Computed values

Within HSE06 on r²SCAN+rVV10 geometries, O-deficient t-ZrO₂ (P42/nmc) with 1.56% of O sites vacant and uncompensated (lattice-matched to the (111) plane of the polar phase at 0% biaxial strain, in its own lowest-energy orientation, Zr₃₂O₆₃ supercell) (remark: the same calculation in r2SCAN+rVV10 missed its lab check) is found to have an energy referenced to the polar Pca21 film of 29.4 meV per formula unit.